alpha-AlF3 (01-12), 6-fold coordinated site, reaction Al(THF)* + 3 F* → Al vacancy + AlF3(THF)(g) at a top Al atom (originally bonded to 6 F), 1.92 nm² cell / r2SCAN+rVV10 (remark: not checked against measurements; a state may be metastable) / desorption energy of the etch product 5.81 eV
rearranged configuration of a-Ta2O5 with surface OH after HCl adsorption at 3.1 molecules/nm², 1.27 nm² cell / r2SCAN+rVV10 (remark: one patch of a glass that a learned potential made; the starting surface has a lower form) / highest occupied level of the slab's upper half (relative to vacuum) -7.64 eV / lowest unoccupied level of the slab's upper half (relative to vacuum) -4.23 eV
Ru(0001) surface with a monolayer of hydrogen adsorbed at fcc hollow sites, N atom (bonded to 2 C and Si; N-C 1.48 Å, N-Si 1.77 Å) of intact adsorbed SiH2(NEt2)2, coverage 0.63 per nm² / RPBE ΔSCF on r2SCAN+rVV10 geometries (remark: its lab check passed, but had no case like this; at best metastable, as a reacted form is lower) / core-level N 1s binding energy (from the Fermi level, calibrated to one measured line) 398.14 eV
layered hexagonal (held flat) AlN with Si on 6.25% of the cation sites and compensating vacancies on 2.08% of the cation sites, clamped to the wurtzite phase's (0001) plane at -2% biaxial strain, one quasi-random Al44Si3N48 cell / HSE06 on r2SCAN+rVV10 geometries (remark: not checked against measurements) / energy relative to the wurtzite film 553.1 meV per formula unit